Calculated properties

| crystal | space group | system | functional | result |
|---|---|---|---|---|
| Hf3FeRh2 | P4/mmm | -1.2% biaxial strain in the (001) plane | PBEsol+DMFT | largest screened d-shell local moment in the paramagnetic phase 0.645 μB; maximum instantaneous local moment of a d shell 1.777 μB; ratio of the quasiparticle effective mass to the band mass 1.460 |
| CuPt₄Ni₃ | P4/mmm, tetragonal | at a pressure of 2.5 GPa | PBEsol+DMFT | largest screened d-shell local moment in the paramagnetic phase 0.330 μB; maximum instantaneous local moment of a d shell 1.060 μB; ratio of the quasiparticle effective mass to the band mass 1.519 |
| NbB | Pnma | - | PBEsol+DMFT | largest screened d-shell local moment in the paramagnetic phase 0.023 μB; maximum instantaneous local moment of a d shell 1.681 μB; ratio of the quasiparticle effective mass to the band mass 1.069 |
| RhNiCsCl₆ | P3̄1m, trigonal | under +4.5% shear between [112̄0] and [11̄00] | PBEsol+DMFT | largest screened d-shell local moment in the paramagnetic phase 1.821 μB; maximum instantaneous local moment of a d shell 1.867 μB |